{"formula": "RhCu3Al4", "sg": "P4/mmm", "xc": "rMS-RPBEl", "density of states within about 0.2 eV of the Fermi level [states/eV per atom]": 0.332}
{"formula": "BiSbP2Te6", "sg": "Cm", "case": "-4.5% biaxial strain in the (100) plane, other dimensions held", "xc": "rev-vdW-DF2", "density of states within about 0.2 eV of the Fermi level [states/eV per atom]": 0.106, "energy relative to the unstrained cell [meV/atom]": 37.85, "mean in-plane stress, positive in tension [GPa]": -4.885}
{"formula": "Zr2Ta2C3", "sg": "C2/m", "xc": "OFR2", "density of states within about 0.2 eV of the Fermi level [states/eV per atom]": 0.294}
{"formula": "Sc2PdZn", "sg": "Fm-3m", "xc": "PBEsol", "density of states within about 0.2 eV of the Fermi level [states/eV per atom]": 0.640, "mean Fermi velocity [10⁵ m/s]": 4.540, "shear modulus (Hill average) [GPa]": 41.39, "Young's modulus (Hill average) [GPa]": 109.5, "elastic constant C11 [GPa]": 142.9, "elastic constant C12 [GPa]": 83.56}
{"formula": "layered perovskite Sr2RuO4", "sg": "I4/mmm", "xc": "OFR2", "density of states within about 0.2 eV of the Fermi level [states/eV per atom]": 0.490}
{"formula": "W2CoAl3", "sg": "R-3m", "case": "+3% biaxial strain in the (0001) plane", "xc": "PBEsol", "density of states within about 0.2 eV of the Fermi level [states/eV per atom]": 0.313, "energy relative to the unstrained cell [meV/atom]": 29.83, "mean in-plane stress, positive in tension [GPa]": 11.15}
{"formula": "Ni2AuSn", "sg": "F-43m", "xc": "MS2", "density of states within about 0.2 eV of the Fermi level [states/eV per atom]": 0.613, "mean Fermi velocity [10⁵ m/s]": 5.893}
{"formula": "Sc3RhIr2Ge3", "sg": "Amm2", "xc": "r2SCAN", "density of states within about 0.2 eV of the Fermi level [states/eV per atom]": 0.300}
{"formula": "Hf2HgC", "sg": "Cmcm", "xc": "PBEsol", "density of states within about 0.2 eV of the Fermi level [states/eV per atom]": 0.301}
{"formula": "ZrPd2Sb", "sg": "P63/mmc", "xc": "PBEsol", "density of states within about 0.2 eV of the Fermi level [states/eV per atom]": 0.628, "shear modulus (Hill average) [GPa]": 43.95, "Young's modulus (Hill average) [GPa]": 120.5, "elastic constant C11 [GPa]": 229.9, "elastic constant C12 [GPa]": 160.0, "elastic constant C13 [GPa]": 107.4}
{"formula": "L12 TaCo3", "sg": "Pm-3m", "xc": "r2SCAN", "density of states within about 0.2 eV of the Fermi level [states/eV per atom]": 0.712, "mean Fermi velocity [10⁵ m/s]": 2.988, "shear modulus (Hill average) [GPa]": 154.5, "Young's modulus (Hill average) [GPa]": 389.1, "elastic constant C11 [GPa]": 422.0, "elastic constant C12 [GPa]": 193.0}
{"formula": "Zr2PbP", "sg": "P63/mmc", "case": "-0.5% biaxial strain in the (10-10) plane", "xc": "r2SCAN", "remark": "doubtful: the average over energy may be far from the value at the Fermi level itself, and can even change the other way", "density of states within about 0.2 eV of the Fermi level [states/eV per atom]": 0.725}
{"formula": "WSn2S6", "sg": "C2/m", "case": "-2% uniaxial strain along [010]", "xc": "LDA", "density of states within about 0.2 eV of the Fermi level [states/eV per atom]": 0.552}
{"formula": "hexagonal YSi2", "case": "-1% uniaxial strain along [0001]", "xc": "LDA+SOC", "density of states within about 0.2 eV of the Fermi level [states/eV per atom]": 0.583, "mean Fermi velocity [10⁵ m/s]": 6.988}
{"formula": "L12 Pt3Al", "case": "+0.8% biaxial strain in the (110) plane", "xc": "PBEsol+SOC", "density of states within about 0.2 eV of the Fermi level [states/eV per atom]": 0.670, "mean Fermi velocity [10⁵ m/s]": 3.496}
{"formula": "SrFe2S6", "sg": "P-31m", "xc": "HSE06", "density of states within about 0.2 eV of the Fermi level [states/eV per atom]": 0.256}
{"formula": "La2Pd2In", "sg": "P4/mbm", "xc": "PBEsol", "density of states within about 0.2 eV of the Fermi level [states/eV per atom]": 0.578, "shear modulus (Hill average) [GPa]": 29.70, "Young's modulus (Hill average) [GPa]": 79.31, "elastic constant C11 [GPa]": 108.0, "elastic constant C12 [GPa]": 61.19, "elastic constant C13 [GPa]": 68.71}
{"formula": "Ba5Ga", "sg": "P4/mmm", "xc": "HSEsol", "density of states within about 0.2 eV of the Fermi level [states/eV per atom]": 1.018}
{"formula": "HfVCSi", "sg": "R3m", "xc": "PBEsol", "density of states within about 0.2 eV of the Fermi level [states/eV per atom]": 0.702, "mean Fermi velocity [10⁵ m/s]": 2.830, "spin polarisation near the Fermi level [%]": -0.45, "largest spin moment on one atom [μB]": 0.327}
{"formula": "YC", "sg": "Cmcm", "xc": "SOGGA11", "density of states within about 0.2 eV of the Fermi level [states/eV per atom]": 0.421, "mean Fermi velocity [10⁵ m/s]": 4.927}
{"formula": "B20 NiSi", "sg": "P213", "case": "+4.5% shear strain between [001] and [110]", "xc": "LDA", "density of states within about 0.2 eV of the Fermi level [states/eV per atom]": 0.340}
{"formula": "CaAu5Si2", "sg": "Immm", "case": "-1% uniaxial strain along [010]", "xc": "HSE12s+SOC", "density of states within about 0.2 eV of the Fermi level [states/eV per atom]": 0.264}
{"formula": "BaNi2Ga5", "sg": "Immm", "xc": "r2SCAN", "density of states within about 0.2 eV of the Fermi level [states/eV per atom]": 0.307, "shear modulus (Hill average) [GPa]": 48.87, "Young's modulus (Hill average) [GPa]": 118.8, "Poisson's ratio (Hill average)": 0.215, "longitudinal speed of sound in a polycrystal [km/s]": 4.420, "transverse speed of sound in a polycrystal [km/s]": 2.662}
{"formula": "VCo3Pd2", "sg": "C2/m", "case": "on the lattice of VCo3Ni2", "xc": "r2SCAN", "remark": "doubtful", "density of states within about 0.2 eV of the Fermi level [states/eV per atom]": 0.821, "spin polarisation near the Fermi level [%]": -55.63, "largest spin moment on one atom [μB]": 1.483}